Simulation summary

When NaAgHgSiTe4 in I-4 is calculated with HISS (remark: doubtful), the hole mass (harmonic mean over directions) is 0.448 m_e. When Li2CdPbO4 in I-42m is calculated with GGA-PBEsol (remark: doubtful), the hole mass (harmonic mean over directions) is 2.421 m_e. When AgAsCO in P21/m is calculated with rVV10, the hole mass (harmonic mean over directions) is 0.450 m_e, the shear modulus (Hill average) is 6.29 GPa, the Young's modulus (Hill average) is 16.41 GPa and the Poisson's ratio (Hill average) is 0.304. When Sn2Ge3S2Se3 in R3m is calculated with HSE06 hybrid DFT (remark: doubtful: the gap is so narrow that the bands may be inverted), the hole mass (harmonic mean over directions) is 0.364 m_e.